Mg3Se2Te (space group Cc) / HSE06 / calculated smallest valence-to-conduction band gap at the same k-point 3.209 eV
Na2MnSnBr6 (sodium manganese tin bromide) (space group R3), point defect Br_Sn^{0}, supercell of 40 atoms / PBEsol+DMFT / maximum PM-phase persistent d-shell moment 4.854 μ_B / largest instantaneous d-shell magnetic moment 4.869 μ_B
intermetallic AgCuIn4 (space group Cccm), point defect V_In^{0} (site 2 of 2), 36-atom simulation cell, with respect to the elemental phases / r²SCAN+SOC / formation energy E_f 0.59 eV
Y3Au4Si4 (yttrium gold silicide) (space group Immm), point defect Ag_Au (3-fold site), 12.5% Ag-doped / v2-sregTM / electronic density of states near the Fermi level (within about 0.4 eV) 0.383 states/eV per atom
Zn3Se2Te (space group P63mc), (10-10) surface plane, film 10.6 angstroms in thickness / BEEF-vdW (remark: doubtful: it includes the strain energy of another functional's geometry) / surface energy σ 0.26 J m⁻²
Pb2GeBr6 (space group P-31m), ultrathin sheet, 1 layer thick / LDA / E_vac − E_VBM 6.91 eV
Sc2CdSe4 (scandium cadmium selenide) (space group I41/amd), point defect Pb_Sc, 1/8 substitution / PBEsol / ΔE_sub 4.00 eV
ZrNiSi (zirconium nickel silicide) (space group P4/nmm), (0 0 1) surface plane, film 12.7 angstroms in thickness / HSE06 (remark: doubtful: it includes the strain energy of another functional's geometry) / surface energy σ 1.73 J m⁻²
lutetium scandate (space group Pnma) / SevenNet-l3i5 (machine-learned potential) / ΔH_f -3.56 eV atom⁻¹
ordered ZrNBr0.25Cl0.25I0.5 (space group Fmm2) / r²SCAN+D3(BJ) / excess enthalpy over a mechanical mixture of Pmm2 Zr2N2BrI and Pmm2 Zr2N2ClI 0.051 meV atom⁻¹
ordered Cs0.5K0.5CdSb (space group P-3m1), (11-20) surface plane, film 7.2 angstroms in thickness / PET-MAD-S 1.6 (machine-learned potential) / surface energy σ 0.42 J m⁻²
MgHf3N4 (space group Pm-3m), neutral N vacancy (next to 6 Hf), 32-atom cell / SCAN / electronic density of states near the Fermi level (within about 0.4 eV) 0.182 states/eV per atom